1. the reaction MoO2F2(g) + 6 HCOOH(g) → Mo(s) + 6 CO2(g) + 3 H2(g) + 2 H2O(g) + 2 HF(g): ωB97M-V with measured sublimation enthalpies (remark: this method missed its lab check) 298 K reaction enthalpy -1.63 eV
2. Cu in Fm-3m, Co on Cu's site: optB86b-vdW on r2SCAN geometries (remark: not checked against measurements) E<sub>sol</sub>(Co) vs. bulk Co 0.69 eV